Simulation summary

* CaPtAl (P4/nmm, #129), Na_Ca, 1-in-8 replacement: r2SCAN a-axis lattice constant 4.229 Å, length of lattice vector c 7.009 Å, mean distance between the dopant and its 9 nearest neighbours 3.212 Å, change in cell volume per atom -0.594 %
* Hf2V3Fe (P6_3/mmc, #194): r2SCAN a-axis lattice constant 5.192 Å, length of lattice vector c 7.940 Å, ρ 10.13 g/cm³, average nearest-neighbor distance 2.617 Å, shortest interatomic distance 2.482 Å